Simulation summary

Compound; Case; Method; Remark; Result
the gas-phase reaction Y(Me-amd)3 → Y(Me-amd)2 + Me-amd; Me-amd: N,N'-dimethylacetamidinato; a collision-limit estimate on ωB97M-V//PBE0-D3(BJ); not checked against measurements; "log10 of an upper bound on the high-pressure rate constant in s⁻¹ at 200 °C -33.0; log10 of an upper bound on the high-pressure rate constant in s⁻¹ at 300 °C -23.7; log10 of an upper bound on the high-pressure rate constant in s⁻¹ at 400 °C -17.1"
the gas-phase reaction Ti(OH)(OMe)3 → Ti(OMe)3 + OH; -; a collision-limit estimate on CCSD(T)//PBE0-D3(BJ); not checked against measurements; "log10 of an upper bound on the high-pressure rate constant in s⁻¹ at 200 °C -30.4; log10 of an upper bound on the high-pressure rate constant in s⁻¹ at 300 °C -21.9; log10 of an upper bound on the high-pressure rate constant in s⁻¹ at 400 °C -16.0"
the gas-phase reaction TiCpH3 → TiCpH2 + H; -; a collision-limit estimate on r²SCAN-D4//PBE0-D3(BJ); not checked against measurements; "log10 of an upper bound on the high-pressure rate constant in s⁻¹ at 200 °C -10.5; log10 of an upper bound on the high-pressure rate constant in s⁻¹ at 300 °C -5.7; log10 of an upper bound on the high-pressure rate constant in s⁻¹ at 400 °C -2.3"
gas-phase reaction Ba(OMe)2 → Ba(OMe) + OMe; -; a collision-limit estimate on ωB97M(2)//PBE0-D3(BJ); not checked against measurements; "log10 of an upper bound on the high-pressure rate constant in s⁻¹ at 200 °C -24.9; log10 of an upper bound on the high-pressure rate constant in s⁻¹ at 300 °C -17.6; log10 of an upper bound on the high-pressure rate constant in s⁻¹ at 400 °C -12.5"
gas-phase reaction Ru(CO)4(PF3) → Ru(CO)4 + PF3; -; a collision-limit estimate on ωB97M-V//PBE0-D3(BJ); not checked against measurements; "log10 of an upper bound on the high-pressure rate constant in s⁻¹ at 200 °C 3.2; log10 of an upper bound on the high-pressure rate constant in s⁻¹ at 300 °C 6.0; log10 of an upper bound on the high-pressure rate constant in s⁻¹ at 400 °C 7.9"
the gas-phase reaction Ti(OMe)3(SMe) → Ti(OMe)3 + SMe; -; a collision-limit estimate on r²SCAN-D4//PBE0-D3(BJ); not checked against measurements; "log10 of an upper bound on the high-pressure rate constant in s⁻¹ at 200 °C -13.7; log10 of an upper bound on the high-pressure rate constant in s⁻¹ at 300 °C -7.9; log10 of an upper bound on the high-pressure rate constant in s⁻¹ at 400 °C -3.9"
gas-phase reaction GeCl3(OAc) → GeCl3 + OAc; -; a collision-limit estimate on CCSD(T)//PBE0-D3(BJ); "not checked against measurements; the program warned about an electronic state"; "log10 of an upper bound on the high-pressure rate constant in s⁻¹ at 200 °C -22.4; log10 of an upper bound on the high-pressure rate constant in s⁻¹ at 300 °C -15.1; log10 of an upper bound on the high-pressure rate constant in s⁻¹ at 400 °C -9.9"
gas-phase reaction ZrCp(OH)3 → ZrCp(OH)2 + OH; -; a collision-limit estimate on PBE0-D3(BJ); not checked against measurements; "log10 of an upper bound on the high-pressure rate constant in s⁻¹ at 200 °C -34.8; log10 of an upper bound on the high-pressure rate constant in s⁻¹ at 300 °C -25.8; log10 of an upper bound on the high-pressure rate constant in s⁻¹ at 400 °C -19.4"
the gas-phase reaction AlH2Me → AlH2 + Me; -; a collision-limit estimate on ωB97M-V//PBE0-D3(BJ); not checked against measurements; "log10 of an upper bound on the high-pressure rate constant in s⁻¹ at 200 °C -21.8; log10 of an upper bound on the high-pressure rate constant in s⁻¹ at 300 °C -14.9; log10 of an upper bound on the high-pressure rate constant in s⁻¹ at 400 °C -10.1"
gas-phase reaction In(Me-amd)3 → In(Me-amd)2 + Me-amd; Me-amd: N,N'-dimethylacetamidinato; a collision-limit estimate on ωB97M-V//PBE0-D3(BJ); not checked against measurements; "log10 of an upper bound on the high-pressure rate constant in s⁻¹ at 200 °C -15.2; log10 of an upper bound on the high-pressure rate constant in s⁻¹ at 300 °C -8.9; log10 of an upper bound on the high-pressure rate constant in s⁻¹ at 400 °C -4.4"
the gas-phase reaction NiCl2(PH3) → NiCl2 + PH3; -; a collision-limit estimate on CCSD(T)//PBE0-D3(BJ); "not checked against measurements; a ground state's spin is unsure; the program warned about an electronic state"; "log10 of an upper bound on the high-pressure rate constant in s⁻¹ at 200 °C 7.8; log10 of an upper bound on the high-pressure rate constant in s⁻¹ at 300 °C 9.2; log10 of an upper bound on the high-pressure rate constant in s⁻¹ at 400 °C 10.2"
gas-phase reaction NiCl2(C2H4) → NiCl2 + C2H4; -; a collision-limit estimate on CCSD(T)//PBE0-D3(BJ); "not checked against measurements; the program warned about an electronic state"; "log10 of an upper bound on the high-pressure rate constant in s⁻¹ at 200 °C 9.7; log10 of an upper bound on the high-pressure rate constant in s⁻¹ at 300 °C 10.8; log10 of an upper bound on the high-pressure rate constant in s⁻¹ at 400 °C 11.6"
gas-phase reaction BF3(py) → BF3 + pyridine; py: pyridine; a collision-limit estimate on r²SCAN-D4//PBE0-D3(BJ); not checked against measurements; "log10 of an upper bound on the high-pressure rate constant in s⁻¹ at 200 °C 6.8; log10 of an upper bound on the high-pressure rate constant in s⁻¹ at 300 °C 8.8; log10 of an upper bound on the high-pressure rate constant in s⁻¹ at 400 °C 10.1"
gas-phase reaction SnCpMe3 → SnCpMe2 + Me; -; a collision-limit estimate on r²SCAN-D4//PBE0-D3(BJ); not checked against measurements; log10 of an upper bound on the high-pressure rate constant in s⁻¹ at 400 °C -1.1
gas-phase reaction HfEt(OMe)3 → Hf(OMe)3 + Et; -; a collision-limit estimate on r²SCAN-D4//PBE0-D3(BJ); not checked against measurements; "log10 of an upper bound on the high-pressure rate constant in s⁻¹ at 200 °C -9.9; log10 of an upper bound on the high-pressure rate constant in s⁻¹ at 300 °C -4.7; log10 of an upper bound on the high-pressure rate constant in s⁻¹ at 400 °C -1.0"
gas-phase reaction Zn(allyl)2 → Zn(allyl) + allyl; -; a collision-limit estimate on CCSD(T)//PBE0-D3(BJ); "not checked against measurements; the program warned about an electronic state"; log10 of an upper bound on the high-pressure rate constant in s⁻¹ at 400 °C 0.2